Simulation summary

When BSi2As [I-42d] is calculated with DFT (PBEsol), the polycrystalline shear modulus in the Voigt-Reuss-Hill approximation is 83.26 GPa, the Hill Young's modulus EH is 200.0 GPa, the elastic constant C11 is 197.5 GPa, the elastic constant C12 is 67.95 GPa, the elastic constant C13 is 70.40 GPa and the elastic constant C33 is 190.9 GPa.